Q: What does r²SCAN ΔSCF on r²SCAN+rVV10 geometries give for a Cl atom (in C6H18Cl2GeSbSi2; bonded to Ge; accepting an H bond from O; one of 2 alike) of the adsorbed product of the step O-GeCl3* + Sb(SiMe3)3 → O-GeCl2(Sb(SiMe3)2)* + SiMe3Cl (earlier: GeCl4 binds at O-H and loses Cl as HCl) on α-cristobalite SiO<sub>2</sub>(101) surface with 4.9 single silanol groups per nm² (at a coverage of 0.61/nm²) (remark: not checked against measurements; the product may have lower forms; less sure, as electrons probably drifted into a level that the hole pulls down)?
A: The Cl 2p3/2 BE shift (reference: Cl attached to Ge in GeCl<sub>4</sub> vapor) is -1.36 eV and the electronic relaxation part of the chlorine 2p3/2 XPS shift, referenced to Cl attached to Ge in GeCl<sub>4</sub> vapour is -1.04 eV.